Calculated properties

r2SCAN+rVV10 gives a Rh-on-Se substitution in β-GaSe (1 of 16 replaced) (remark: doubtful: the moment doesn't fit the electron count, so bands are partly filled on this k-mesh) a total magnetic moment per cell of 0.556 μB and a max. atomic spin moment m$_s$ of 0.039 μB. HSEsol gives a Si-on-Cu substitution (next to 4 Al and 4 Cu) in β1-Cu$_3$Al (Fm$\bar{3}$m) (1 of 24 replaced) a DOS within ~0.4 eV of E$_F$ of 0.213 states/eV per atom. r²SCAN gives Hg substituting for Al in Nb2AlC MAX phase (P63/mmc) (1 in 8) a DOS within ~0.4 eV of E$_F$ of 0.371 states/eV per atom. GGA-PBEsol predicts that the (100) surface of Fe3PtNi2 (Cmmm) (7.2 Å film) has a net magnetization of 1.68 μ_B/atom. r²SCAN predicts that the (110) face of In$_2$Ti$_2$O$_7$ (C2/m) (15.6 Å thin film) has an E$_{vac}$ − E$_{VBM}$ of 7.38 eV. HSE predicts that a (001)-cut slab of CoPt (~7 Å thick, outermost Pt replaced by Rh) has a spin polarization P close to the Fermi level of -55.94 % and a max. atomic spin moment m$_s$ of 2.130 μB. GGA-PBEsol gives the (001) face of Ta$_2$WGe$_3$Si$_3$ (C2) (13.2 Å thin film) an E$_{vac}$ − E$_F$ of 4.21 eV. HISS predicts that the (11$\bar{2}$0) face of SrPtO$_3$ (R$\bar{3}$) (11.1 Å thin film) has an electron affinity of 3.14 eV.